Computed values

tetragonal Pt2Si, point defect As_Si, 1 in every 8 substituted by DFT (PBEsol) -> substitution energy E_sub 2.0 eV
Ga4Se3S in P3m1, point defect Zn_Ga (site 4 of 4), 1-in-16 doping, with +2% equibiaxial strain parallel to (0001) by PBE+D3(BJ) (remark: doubtful) -> substitution energy E_sub 0.7 eV
NaSi in C2/c, point defect Sb_Si (site 1 of 2), 1 in every 16 substituted by DFT (PBE) (remark: doubtful: it includes the strain energy of another functional's geometry) -> substitution energy E_sub 0.3 eV
Ga3Al3As2Sb4 in P1, Si substituting for Sb (site 2 of 4), 1 in 8 by DFT (PBEsol) -> substitution energy E_sub 0.8 eV
NaAlSi in P4/nmm, point defect Ga_Al, 1-in-8 doping, with +0.75% equibiaxial strain parallel to (001) by DFT (PBEsol) -> substitution energy E_sub 0.2 eV
TiTaNbC3 in P3m1, V substituting for Ta, 1 in 4 by MACE-MPA-0 (machine-learned potential) -> substitution energy E_sub 0.4 eV
ZrCuSiAs in P4/nmm, point defect Hf_Zr, 1 in every 8 substituted by PET-OMAD-S (machine-learned potential) -> substitution energy E_sub 0.3 eV
HfSnO4 in P-3m1, point defect P_O (next to 3 Sn), 1 in every 16 substituted by DFT (PBEsol) (remark: doubtful: it includes the strain energy of another functional's geometry) -> substitution energy E_sub 4.5 eV
Pt2Si3 in P6_3/mmc, point defect Pd_Pt, 1 in every 12 substituted by DFT (PBE) -> substitution energy E_sub 0.6 eV
InGaAl2N4 in P-42m, point defect Zn_Ga, 1 in every 4 substituted by DFT (PBEsol) -> substitution energy E_sub 2.4 eV
TaNbN2 in P-6m2, point defect W_Ta, 1 in every 8 substituted by DFT (PBE) -> substitution energy E_sub 1.6 eV
W2B in I4/mcm, point defect Ta_W, 1 in every 16 substituted by r2SCAN meta-GGA -> substitution energy E_sub -0.6 eV
GeSb2SeTe3, point defect Sn_Sb (site 2 of 2) in a sheet, biaxially strained in plane by +1%, doped at 1 in 8 by MACE-MPA-0 (machine-learned potential) -> substitution energy E_sub -0.4 eV
β-Si3N4 in P6_3/m, point defect C_N (site 2 of 2), 1 in every 16 substituted by DFT (PBE) -> substitution energy E_sub 3.4 eV
WMoS2Se2 in P-6m2, Re substituting for Mo, 1 in 4 by MACE-MPA-0+D3(BJ) (machine-learned potential) -> substitution energy E_sub 1.2 eV
In3GaSe3S in P3m1, point defect Zn_Ga, 1 in every 4 substituted by DFT-LDA (remark: doubtful: it includes the strain energy of another functional's geometry) -> substitution energy E_sub 0.4 eV
Cu3SSe2 in Cmcm, point defect Cl_Se, 1 in every 12 substituted by PBE+D3(BJ) (remark: doubtful: it includes the strain energy of another functional's geometry) -> substitution energy E_sub 0.2 eV
zinc-blende InAs in F-43m, point defect Si_As, 1 in every 16 substituted by PBE+D3(BJ) (remark: doubtful: it includes the strain energy of another functional's geometry) -> substitution energy E_sub 1.4 eV
Al2Cu in P-3m1, Sn substituting for Al, 1 in 18 by DFT (PBE) -> substitution energy E_sub 1.0 eV
Ga3Al4P7 in R3m, point defect Cd_Ga (site 3 of 3), 1 in every 9 substituted by r²SCAN+rVV10 (remark: doubtful: it includes the strain energy of another functional's geometry) -> substitution energy E_sub 1.7 eV
CoAl in P4/mmm, point defect Fe_Al, 1-in-16 doping, with -0.5% equibiaxial strain parallel to (001) by PET-OMat-S (machine-learned potential) -> substitution energy E_sub 1.2 eV
rhombohedral Sb in R-3m, Cd substituting for Sb, 1 in 32 by SevenNet-l3i5 (machine-learned potential) -> substitution energy E_sub 0.1 eV
Ba2LaNbO6 in C2/m, Sc substituting for La, 1 in 4 by MACE-MPA-0 (machine-learned potential) -> substitution energy E_sub -0.4 eV
Ga6P5As in R3, point defect Pb_Ga (site 3 of 4), 1 in every 12 substituted by DFT (PBEsol) (remark: doubtful: it includes the strain energy of another functional's geometry) -> substitution energy E_sub 2.0 eV